Computed values

* InGaSeTe in Cm, sheet, 2 layers: PBE+D3(BJ) (remark: doubtful) EA 4.3 eV
* Al$_3$InP$_2$Sb$_2$ in Cm, (010) surface, slab thickness = 8.4 Å: r2SCAN calculated E$_g$ (direct) 1.567 eV